[HSE06 on r2SCAN geometries] amorphous InGaO_x (In/Ga = 1/2), O atom (neighbours Ga at 1.86 Å (which has 5 O), Ga at 1.93 Å (5 O), In at 2.44 Å (6 O); 2.87 Å from the defect) at an O vacancy (charge +2; the missing O was bonded to 1 In and 2 Ga; nearest metals Ga at 2.1 Å, Ga at 2.4 Å, Ga at 2.8 Å, In at 3.2 Å and Ga at 3.4 Å) (remark: such values missed their lab check; a learned potential made the glass; includes a lasting rearrangement of the glass): ¹⁷O quadrupole coupling C_Q (eQV_zz/h) = 5.71 MHz, asymmetry ηQ of the quadrupole coupling tensor = 0.39
[HSE06 on r2SCAN geometries] amorphous InZnO_x (In/Zn = 1/2), O atom (bonded to 2 In and 2 Zn; 2.70 Å from the defect) at an O vacancy holding one H (charge -1; as H on metal; the missing O was bonded to 2 In and 2 Zn; nearest metals Zn at 1.9 Å, In at 1.9 Å, Zn at 2.4 Å, In at 2.6 Å and Zn at 3.0 Å) (remark: such values missed their lab check; a learned potential made the glass; it may ionize in a larger cell; metals trap two of the electrons, and in HSE06 such forms are almost never as stable as charge +1): ¹⁷O quadrupole coupling C_Q (eQV_zz/h) = 1.01 MHz
[HSE06 on r2SCAN geometries] amorphous multicomponent oxide with In, Ga and Zn cations in a mole ratio of 2:1:3, O atom (bonded to 2 In, 1 Ga and 1 Zn; 3.36 Å from the defect) at an O vacancy (charge 0; the missing O was bonded to 2 In and 1 Zn; nearest metals In at 2.0 Å, Zn at 2.3 Å, In at 2.6 Å, Zn at 2.6 Å and In at 3.0 Å) (remark: such values missed their lab check; a learned potential made the glass; it may ionize in a larger cell): ¹⁷O quadrupole coupling C_Q (eQV_zz/h) = -2.81 MHz
[HSE06 on r2SCAN geometries] amorphous InGaO_x (In/Ga = 2/1), O atom (bonded to 3 In and 1 Ga; 3.31 Å from the defect) at interstitial H (charge -1; as H on metal; nearest metals Ga at 1.7 Å, In at 1.9 Å, In at 2.9 Å, In at 3.2 Å and Ga at 3.6 Å) (remark: such values missed their lab check; a learned potential made the glass; usually not the lowest form at this charge; the sign means little, as η is near 1): ¹⁷O quadrupole coupling C_Q (eQV_zz/h) = -2.05 MHz
[r2SCAN meta-GGA] amorphous Ga-Zn oxide (Ga:Zn = 1:2), O atom (bonded to 1 Ga and 3 Zn; 3.54 Å from the defect) at an O vacancy holding two H (charge +2; as one H on metal and a hydroxyl; the missing O was bonded to 1 Ga and 3 Zn; nearest metals Ga at 1.7 Å, Zn at 2.3 Å, Zn at 2.8 Å, Zn at 3.0 Å and Zn at 3.4 Å) (remark: such values missed their lab check; a learned potential made the glass): ¹⁷O quadrupole coupling C_Q (eQV_zz/h) = -2.90 MHz, asymmetry ηQ of the quadrupole coupling tensor = 0.41
[r2SCAN meta-GGA] amorphous multicomponent oxide with In, Ga and Zn cations in a mole ratio of 2:3:1, O atom (neighbours Zn at 1.91 Å (which has 3 O), In at 2.09 Å (5 O), In at 2.10 Å (6 O); 3.07 Å from the defect) at an O vacancy with one H 3.0 Å away (charge -1; as H on metal; the missing O was bonded to 2 Ga and 1 Zn; the metals nearest to the vacant site are Zn at 1.8 Å, In at 2.0 Å, In at 2.5 Å, Ga at 3.3 Å and Ga at 3.5 Å) (remark: such values missed their lab check; a learned potential made the glass; metals trap two of the electrons, and in HSE06 such forms are almost never as stable as charge +1; includes a lasting rearrangement of the glass): ¹⁷O quadrupole coupling C_Q (eQV_zz/h) = 4.48 MHz, asymmetry ηQ of the quadrupole coupling tensor = 0.67
[HSE06 on r2SCAN geometries] amorphous multicomponent oxide with In, Ga and Zn cations in a mole ratio of 1:4:1, O atom (bonded to 1 In, 2 Ga and 1 Zn; 2.77 Å from the defect) at interstitial H (charge -1; as H on metal; nearest metals Ga at 1.6 Å, Ga at 1.8 Å, Zn at 2.8 Å, Ga at 3.1 Å and In at 3.2 Å) (remark: such values missed their lab check; a learned potential made the glass; usually not the lowest form at this charge; the sign means little, as η is near 1): ¹⁷O quadrupole coupling C_Q (eQV_zz/h) = 2.04 MHz
[LAK on r2SCAN geometries] amorphous InGaO_x (In/Ga = 3/1), O atom (bonded to 3 In; 3.74 Å from the defect) at interstitial H (charge +1; as a hydroxyl; nearest metals Ga at 2.5 Å, In at 2.6 Å, In at 2.9 Å, In at 3.0 Å and In at 3.1 Å) (remark: such values missed their lab check; a learned potential made the glass): ¹⁷O quadrupole coupling C_Q (eQV_zz/h) = 4.34 MHz
[LAK on r2SCAN geometries] amorphous Ga-Zn oxide (Ga:Zn = 5:1), O atom (bonded to 3 Ga at 1.84 to 2.03 Å) (the lower in coupling of 2 such), defect-free, quenched sample 4 (remark: such values missed their lab check; a learned potential made the glass; the sign means little, as η is near 1): ¹⁷O quadrupole coupling C_Q (eQV_zz/h) = -4.07 MHz
[LAK on r2SCAN geometries] amorphous GaZnO_x (Ga/Zn = 2/1), O atom (bonded to 2 Ga and 1 Zn at 1.84 to 2.00 Å), quenched sample no. 5, free of defects (remark: such values missed their lab check; a learned potential made the glass): ¹⁷O quadrupole coupling C_Q (eQV_zz/h) = 5.05 MHz
[LAK on r2SCAN geometries] amorphous InGaO_x (In/Ga = 1/5), O atom (bonded to 1 In and 2 Ga at 1.79 to 2.02 Å), quenched sample no. 3, free of defects (remark: such values missed their lab check; a learned potential made the glass): ¹⁷O quadrupole coupling C_Q (eQV_zz/h) = 5.41 MHz
[LAK on r2SCAN geometries] amorphous InZnO_x (In/Zn = 2/1), O atom (bonded to 2 In and 1 Zn at 1.99 to 2.09 Å), quenched sample no. 7, free of defects (remark: such values missed their lab check; a learned potential made the glass): ¹⁷O quadrupole coupling C_Q (eQV_zz/h) = -2.72 MHz
[LAK on r2SCAN geometries] amorphous In-Zn oxide (In:Zn = 5:1), O atom (bonded to 3 In and 1 Zn; 3.48 Å from the defect) at interstitial H (charge +1; as a hydroxyl; nearest metals Zn at 2.5 Å, In at 2.6 Å, In at 2.6 Å, In at 3.0 Å and Zn at 3.2 Å) (remark: such values missed their lab check; a learned potential made the glass): ¹⁷O quadrupole coupling C_Q (eQV_zz/h) = 1.72 MHz
[HSE06 on r2SCAN geometries] amorphous GaZnO_x (Ga/Zn = 1/1), O atom (bonded to 2 Ga and 1 Zn; 3.68 Å from the defect) at interstitial H (charge +1; as a hydroxyl; nearest metals Ga at 2.4 Å, Ga at 2.4 Å, Zn at 2.5 Å, Zn at 2.6 Å and Zn at 2.9 Å) (remark: such values missed their lab check; a learned potential made the glass): ¹⁷O quadrupole coupling C_Q (eQV_zz/h) = 5.76 MHz
[HSE06 on r2SCAN geometries] amorphous InGaO_x (In/Ga = 1/1), O atom (bonded to 3 In and 1 Ga; 3.34 Å from the defect) at an O vacancy holding one H (charge +1; as H on metal; the missing O was bonded to 3 In and 1 Ga; nearest metals In at 2.0 Å, In at 2.1 Å, Ga at 2.4 Å, In at 2.6 Å and In at 3.8 Å) (remark: such values missed their lab check; a learned potential made the glass; the sign means little, as η is near 1): ¹⁷O quadrupole coupling C_Q (eQV_zz/h) = 2.67 MHz
[LAK on r2SCAN geometries] amorphous GaZnO_x (Ga/Zn = 1/5), O atom (bonded to 1 Ga and 3 Zn; 3.15 Å from the defect) at interstitial H (charge +1; as a hydroxyl; nearest metals Zn at 2.4 Å, Zn at 2.5 Å, Zn at 2.5 Å, Zn at 2.6 Å and Zn at 2.8 Å) (remark: such values missed their lab check; a learned potential made the glass; includes a lasting rearrangement of the glass): ¹⁷O quadrupole coupling C_Q (eQV_zz/h) = 3.51 MHz
[HSE06 on r2SCAN geometries] amorphous In-Ga-Zn oxide (In:Ga:Zn = 3:2:1), O atom (bonded to 2 In and 2 Ga; 2.72 Å from the defect) at an O vacancy holding one H (charge -1; as H on metal; the missing O was bonded to 2 In, 1 Ga and 1 Zn; nearest metals Zn at 1.8 Å, Ga at 2.0 Å, In at 2.2 Å, In at 2.6 Å and In at 3.3 Å) (remark: such values missed their lab check; a learned potential made the glass; it may ionize in a larger cell; metals trap two of the electrons, and in HSE06 such forms are almost never as stable as charge +1; includes a lasting rearrangement of the glass): ¹⁷O quadrupole coupling C_Q (eQV_zz/h) = -3.07 MHz
[r2SCAN meta-GGA] amorphous multicomponent oxide with In, Ga and Zn cations in a mole ratio of 1:1:4, O atom (bonded to 1 In and 3 Zn; 3.03 Å from the defect) at an O vacancy with one H 3.6 Å away (charge -1; as H on metal; the missing O was bonded to 2 In and 2 Zn; the metals nearest to the vacant site are In at 1.8 Å, In at 2.1 Å, Zn at 2.3 Å, Zn at 2.4 Å and In at 3.5 Å) (remark: such values missed their lab check; a learned potential made the glass; it may ionize in a larger cell; metals trap two of the electrons, and in HSE06 such forms are almost never as stable as charge +1; the sign means little, as η is near 1): ¹⁷O quadrupole coupling C_Q (eQV_zz/h) = -1.93 MHz, asymmetry ηQ of the quadrupole coupling tensor = 0.90
[LAK on r2SCAN geometries] amorphous In-Ga-Zn oxide (In:Ga:Zn = 4:1:1), O atom (neighbours In at 2.09 Å (which has 5 O), In at 2.10 Å (5 O), In at 2.13 Å (5 O), In at 2.26 Å (5 O); 2.72 Å from the defect) at an O vacancy (charge 0; the missing O was bonded to 3 In and 2 Zn; nearest metals In at 1.5 Å, In at 2.3 Å, In at 2.4 Å, Zn at 2.4 Å and Zn at 2.5 Å) (remark: such values missed their lab check; a learned potential made the glass): ¹⁷O quadrupole coupling C_Q (eQV_zz/h) = 2.67 MHz, asymmetry ηQ of the quadrupole coupling tensor = 0.17
[LAK on r2SCAN geometries] amorphous In-Zn oxide (In:Zn = 1:3), O atom (bonded to 1 In and 4 Zn; to 1 In and 3 Zn without the defect; 3.64 Å from the defect) at an O vacancy holding one H (charge -1; as H on metal; the missing O was bonded to 2 In and 2 Zn; nearest metals Zn at 1.9 Å, In at 1.9 Å, Zn at 2.1 Å, In at 2.4 Å and Zn at 2.7 Å) (remark: such values missed their lab check; a learned potential made the glass; it may ionize in a larger cell; metals trap two of the electrons, and in HSE06 such forms are almost never as stable as charge +1): ¹⁷O quadrupole coupling C_Q (eQV_zz/h) = 2.16 MHz
[LAK on r2SCAN geometries] amorphous multicomponent oxide with In, Ga and Zn cations in a mole ratio of 3:1:1, O atom (bonded to 2 In, 1 Ga and 1 Zn; 3.65 Å from the defect) at interstitial H (charge +1; as a hydroxyl; nearest metals In at 2.6 Å, In at 2.6 Å, In at 2.6 Å, Ga at 2.7 Å and In at 2.8 Å) (remark: such values missed their lab check; a learned potential made the glass; includes a lasting rearrangement of the glass): ¹⁷O quadrupole coupling C_Q (eQV_zz/h) = 2.15 MHz
[HSE06 on r2SCAN geometries] amorphous InZnO_x (In/Zn = 1/1), O atom (bonded to 2 In and 2 Zn; 3.05 Å from the defect) at interstitial H (charge -1; as H on metal; nearest metals Zn at 1.7 Å, Zn at 1.7 Å, Zn at 2.1 Å, In at 3.4 Å and Zn at 3.5 Å) (remark: such values missed their lab check; a learned potential made the glass; usually not the lowest form at this charge; includes a lasting rearrangement of the glass; the sign means little, as η is near 1): ¹⁷O quadrupole coupling C_Q (eQV_zz/h) = 2.08 MHz
[HSE06 on r2SCAN geometries] low-density amorphous InGaZnO4 (5.53 g/cm³), O atom (bonded to 2 In, 1 Ga and 1 Zn; 3.47 Å from the defect) at an O vacancy with one H 2.7 Å away (charge -1; as H on metal; the missing O was bonded to 2 In and 1 Zn; the metals nearest to the vacant site are Zn at 1.7 Å, In at 1.7 Å, In at 2.3 Å, Zn at 3.2 Å and In at 3.3 Å) (remark: such values missed their lab check; a learned potential made the glass; metals trap two of the electrons, and in HSE06 such forms are almost never as stable as charge +1): ¹⁷O quadrupole coupling C_Q (eQV_zz/h) = -3.19 MHz
[r2SCAN with semicore states] amorphous In2O3, O atom (bonded to 4 In at 2.13 to 2.35 Å), defect-free, quenched sample 5 (remark: such values missed their lab check; a learned potential made the glass): ¹⁷O quadrupole coupling C_Q (eQV_zz/h) = -1.37 MHz
[HSE06 on r2SCAN geometries] amorphous InZnO_x (In/Zn = 1/5), O atom (bonded to 1 In and 3 Zn; 3.13 Å from the defect) at an O vacancy (charge 0; the missing O was bonded to 4 Zn; nearest metals Zn at 1.7 Å, Zn at 1.7 Å, Zn at 1.8 Å, Zn at 2.4 Å and Zn at 3.2 Å) (remark: such values missed their lab check; a learned potential made the glass; the sign means little, as η is near 1): ¹⁷O quadrupole coupling C_Q (eQV_zz/h) = 1.92 MHz
[HSE06 on r2SCAN geometries] amorphous In-Ga-Zn oxide (In:Ga:Zn = 3:1:2), O atom (bonded to 3 In and 1 Zn; 3.08 Å from the defect) at an O vacancy holding two H (charge 0; as two H on metals; the missing O was bonded to 2 In, 1 Ga and 1 Zn; nearest metals In at 2.0 Å, In at 2.2 Å, Ga at 2.3 Å, Zn at 2.8 Å and Ga at 3.3 Å) (remark: such values missed their lab check; a learned potential made the glass; includes a lasting rearrangement of the glass): ¹⁷O quadrupole coupling C_Q (eQV_zz/h) = 2.48 MHz
[r2SCAN with semicore states] Ga2O3 in the amorphous state, O atom (bonded to 3 Ga at 1.85 to 1.89 Å) (the lower in coupling of 2 such), quenched sample no. 7, free of defects (remark: such values missed their lab check; a learned potential made the glass): ¹⁷O quadrupole coupling C_Q (eQV_zz/h) = 5.55 MHz